Crystal; Space group; Case; Theory; Magnetic moment [μB/atom]
Mn3Sn(0001) slab; P63/mmc; 4.3-Å-thick slab; GGA-PBE; 2.53
LaCoSi; P4/nmm; -; r²SCAN; 0.13